First-principles data

Within DFT (r2SCAN), Ag₆Al (R3̄, rhombohedral) is found to have a formation energy of -0.02 eV/atom.
TaIrCu₃Ni (R3m, rhombohedral) was studied in DFT (r2SCAN), where its formation energy equals -0.18 eV/atom.
Al₇As₅Sb₂ (Imm2, orthorhombic) was studied in vdW-DF (remark: doubtful: it includes the strain energy of another functional's geometry), where its formation energy equals -0.50 eV/atom.
Cs₂AlHF₄ (P4/mmm, tetragonal) was studied in hybrid DFT (HSE06), where its formation energy equals -2.72 eV/atom.
Within r2SCAN+rVV10, BaMnF₄ (Cmc2₁, orthorhombic) (remark: not the ground state; doubtful: it includes the strain energy of another functional's geometry) is found to have a formation energy of -3.58 eV/atom.
Within DFT (LDA), HfTaAg (P4/nmm) (remark: doubtful: it includes the strain energy of another functional's geometry) is found to have a formation energy of -0.07 eV/atom.
HfLi₄Hg (C2/m, monoclinic) was studied in AM05, where its formation energy equals 0.06 eV/atom.
Within DFT (PBEsol), ordered CdSi₀.₅Ge₀.₅P₀.₅As₁.₅ (P1, triclinic) is found to have a formation energy of -0.09 eV/atom.
Within PET-OMat-S (machine-learned potential), Mn₃Zn₂Ga₂ (C2/m, monoclinic) is found to have a formation energy of -0.01 eV/atom.
Within hybrid DFT (HSE06), LiAuC₂ (P6̄m2, hexagonal) (remark: doubtful: two programs disagree under PBEsol) is found to have a formation energy of 0.19 eV/atom.
Within PET-MAD-S 1.6 (machine-learned potential), NbSn₂S₆ (C2/m, monoclinic) (remark: doubtful: it includes the strain energy of another functional's geometry) is found to have a formation energy of -0.70 eV/atom.
Pd4Ni2Si7Ge (Cm) was studied in hybrid DFT (HSE06) (remark: doubtful: it includes the strain energy of another functional's geometry), where its formation energy equals -0.35 eV/atom.
Cu₃AgO₄ (Fmmm, orthorhombic) was studied in SevenNet-0 (machine-learned potential), where its formation energy equals -0.49 eV/atom.
Sr2Zr3O8 (C2/m) was studied in DFT (PBEsol), where its formation energy equals -3.36 eV/atom.
MgAg8Sn2 (C2/m) was studied in DFT (PBEsol), where its formation energy equals -0.07 eV/atom.
Within DFT (PBEsol), MoW₂Al₃O₁₂ (C2/m, monoclinic) is found to have a formation energy of -2.55 eV/atom.